tetragonal CoCrO4 (cobaltous chromate) (#109) was studied in r2SCAN+U, where its Co 3d orbital occupancy per atom equals 7.1, its occupied Co 3d band centre relative to E_F equals -3.24 eV, its Cr 3d orbital occupancy per atom equals 3.9, its occupied Cr 3d band centre relative to E_F equals -3.58 eV, its O 2p orbital occupancy per atom equals 4.8 and its occupied O 2p band centre relative to E_F equals -3.86 eV.